Calculated properties

| Formula | Space group | Functional | Result |
|---|---|---|---|
| Ni₅Cu₄Be₄Ge | P4/mmm, #123 | r²SCAN | formation energy -0.21 eV/atom |
| Th₄TiGe₄MoN₁₄ | P1, #1 | r²SCAN with the gap of HSE06, with independent particles | film's extinction coefficient k at 532 nm 0.00; film's refractive index n at 532 nm 2.62 |